CsCl-type RuSi (Pm-3m), Pd substituting for Ru, 1 in 16 by BEEF-vdW → mean density of states in a window of roughly ±0.4 eV centred on E_F 0.301 states/eV per atom
Ca3CuN2S (P4/mmm) by r2SCAN+rVV10 → mean density of states in a window of roughly ±0.4 eV centred on E_F 0.296 states/eV per atom, spin polarisation near the Fermi level -72.25 %, largest local magnetic moment (spin contribution) 0.312 Bohr magnetons